First-principles data

[SCAN+rVV10] Cu3AsSe4 (space group #31), neutral Se self-interstitial (Se_i), supercell size: 32 atoms: density of states within about 0.4 eV of the Fermi level = 0.382 states/eV per atom